First-principles data

r²SCAN+rVV10 predicts that a 6-atom In cluster on bare GaAs(110) (lowest flat-lying form) (remark: the flat form isn't level) has a min. d(In–In), intracluster of 2.92 Å, a distance to the nearest surface Ga atom of 2.72 Å, a cluster charge by Bader (QTAIM) partitioning of 1.65 e, a total Hirshfeld spin moment of the cluster of 0.0 μ_B and an adhesion energy relative to the free cluster frozen in its supported geometry (positive = bound) of 7.28 eV. r²SCAN+rVV10 predicts that 5-atom In cluster on clean Ge(100), p(2×2) asymmetric-dimer reconstruction (lowest-energy 3D or upright configuration) has a min. d(In–In), intracluster of 2.87 Å, a distance to the nearest surface Ge atom of 2.70 Å, a cluster charge by Bader (QTAIM) partitioning of 1.45 e, a total Hirshfeld spin moment of the cluster of 0.3 μ_B and an adhesion energy relative to the free cluster frozen in its supported geometry (positive = bound) of 9.07 eV. r²SCAN+rVV10 gives a 2-atom In cluster on bare CoSi2(111), ending in a Si-Co-Si trilayer (lowest flat-lying form) a min. d(In–In), intracluster of 3.85 Å, a distance to the nearest surface Si atom of 2.87 Å, a cluster charge by Bader (QTAIM) partitioning of 0.82 e, a total Hirshfeld spin moment of the cluster of 0.0 μ_B and an adhesion energy relative to the free cluster frozen in its supported geometry (positive = bound) of 5.74 eV.